First-principles data

According to HISS, an O vacancy with added 2 H near the interface of monoclinic HfO2(001) on amorphous SiO2 (2.0 Å into the amorphous SiO2 from interface 1) (remark: one site in one model; a metastable level in HSE06; the passivant doesn't stay bonded at the defect; the same calculation in HSE06 missed its lab check) has a transition level above valence band of monoclinic HfO2 (+4/+3) of 4.52 eV and a transition level above valence band of monoclinic HfO2 (+3/+2) of 1.49 eV.